Task: estimate the GGA-PBEsol result for barium copper arsenide (BaCuAs) (space group #194).
Answer: minimum eigenvalue of the electron-phonon resistivity tensor ρ_e-ph at 300 K 50.71 μΩ-cm, ratio of the resistivity along the least conductive direction to that along the most conductive 2.65 and ρ(300 K) for 8 nm × 8 nm wire 125.4 μΩ-cm

Task: estimate the GGA-PBE result for calcium lanthanum chromium oxide (CaLaCrO₄) (space group #39).
Answer: formation energy from the elements -2.79 eV atom⁻¹

Task: estimate the r2SCAN+rVV10 result for CuH₄O₄Pb (space group #7).
Answer: formation energy from the elements -1.01 eV atom⁻¹

Task: estimate the r²SCAN result for AsCo₂KTe (space group #107).
Answer: V/N 21.9 Å^3/atom

Task: estimate the an optimally tuned hybrid with spin-orbit coupling result for tetragonal BiIO (space group #129).
Answer: computed electronic band gap 2.31 eV
Experiment gives it a band gap of 1.89 eV.

Q: What does the RPA on formation and cohesion (on PBEsol's orbitals) give for Zr2SnC MAX phase (space group P63/mmc)?
A: The RPA cohesive energy is 6.42 eV atom⁻¹.

Task: estimate the r²SCAN result for cesium magnesium zinc phosphide (CsMg₂Zn₂P₃) (space group #123).
Answer: V/N 23.2 Å^3/atom

Q: What does r²SCAN give for Cr₃H₂O₈Os (space group #12)?
A: The magnetic moment is 0.43 μB per atom.

Task: estimate the r²SCAN result for Cs₂SiTe₄Zn (space group #121).
Answer: mass per unit volume 4.82 g/cc, decomposition energy ΔE_d (compound minus competing phases) 29 meV/atom and crystal binding energy relative to isolated atoms 2.83 eV atom⁻¹

Q: What does r²SCAN give for barium iron sulfide (BaFe₄S₅) (space group #12)?
A: The maximum atomic magnetic moment μ_max is 3.16 Bohr magnetons, the magnetization is 0.00 T and the lowest energy among non-FM spin configurations, referenced to FM is -167.6 meV per magnetic atom.

Q: What does r²SCAN give for Nb2Co2GaSb (space group R3m)?
A: The computed smallest direct gap is 1.05 eV.

Q: What does HSE give for Ga₃S₂Se (space group #12)?
A: The computed electronic band gap is 2.77 eV.